Simulation summary

the Σ9(221) symmetric [1-10] tilt boundary in face-centered cubic iridium was studied in PBEsol + Landauer transport (remark: the same calculation in r2SCAN missed its lab check), where its specific resistance equals 0.612 fΩ m², its R̄ equals 54.7 % and its Landauer–Büttiker conductance per unit area equals 0.8943 ×10¹⁵ S/m².
Within PBEsol + spin-orbit coupling + Landauer transport, the Σ9 (110) twist grain boundary in bcc W (remark: the same calculation in r2SCAN missed its lab check) is found to have a specific resistance of 1.96 fΩ m², a R̄ of 59.6 % and a Landauer–Büttiker conductance per unit area of 0.3034 ×10¹⁵ S/m².